HSE06 run on lanthanum thorium tin sulfide La₂ThSnS₆ (P2₁/m) finished: theoretical Eg = 0.84 eV
HSE06 run on α-quartz germanium(IV) oxide finished: magnetic moment = 0.00 Bohr magnetons per atom